Task: estimate the r2SCAN meta-GGA result for CoNi9 in P21.
Answer: max. atomic moment 2.08 μB, spontaneous magnetization 0.93 T, absolute spin polarisation at the Fermi level 74 % and energy of the lowest non-ferromagnetic order relative to the ferromagnetic state 25 meV per magnetic atom
In experiments on Co0.1Ni0.9 (alloy, fcc, Fm-3m), the saturation moment per atom is 0.712 μB (298 K).